Compound & Symmetry & Case & Theory & Remark & Substitutional energy [eV] \\
\hline
Ag$_{8}$F$_{6}$S & No. 148 & O$_\text{F}$ center, sublattice concentration 1/12 & DFT-LDA & doubtful: it includes the strain energy of another functional's geometry & 1.78 \\
IrSc$_{2}$ & No. 227 & Ti$_\text{Sc}$ center (6-fold site), sublattice concentration 1/16 & hybrid DFT (HSE06) & - & -0.41 \\
NbSnTi$_{2}$ & No. 123 & Mo$_\text{Ti}$ center, sublattice concentration 1/16 & OFR2 & doubtful: it includes the strain energy of another functional's geometry & 0.52 \\
S$_{2}$SnTe$_{2}$W & No. 8 & Sb$_\text{Te}$ center (9-fold site), sublattice concentration 1/12 & PET-MAD-S 1.6 (machine-learned potential) & doubtful: it includes the strain energy of another functional's geometry & 0.35 \\
Ga3AlP3Sb & P3m1 & Ni substituting for Ga (site 2 of 6), 1 in 18 & SevenNet-0 (machine-learned potential) & - & -0.10 \\
rhombohedral Al$_{8}$Mn$_{5}$ & - & Pd$_\text{Mn}$ center (next to 6 Al and 6 Mn), sublattice concentration 1/10 & r2SCAN+rVV10 & - & -0.92 \\
AsIn$_{6}$PSb$_{4}$ & No. 1 & Sn$_\text{Sb}$ center (site 3 of 4), sublattice concentration 1/8 & SevenNet-l3i5+D3(BJ) (machine-learned potential) & - & 0.36 \\
Bi$_{2}$LaO$_{6}$Sc & No. 146 & P$_\text{O}$ center (site 2 of 2), sublattice concentration 1/24 & OFR2 & doubtful: it includes the strain energy of another functional's geometry & 5.23 \\
L12 TiPd3 & Pm-3m & Co substituting for Ti, 1 in 8 & DFT (PBEsol) & - & 2.69 \\
tungsten monoboride (WB) & No. 15 & Se$_\text{B}$ center, sublattice concentration 1/14 & DFT (r2SCAN) & - & 6.47 \\
AsGa$_{7}$P$_{6}$ & No. 146 & Si$_\text{Ga}$ center (site 3 of 3), sublattice concentration 1/14 & PET-OMAD-S (machine-learned potential) & - & 0.40 \\
SrAg3Al2 & P6/mmm & Pd substituting for Ag, 1 in 18 & hybrid DFT (HSE06) & - & -1.45 \\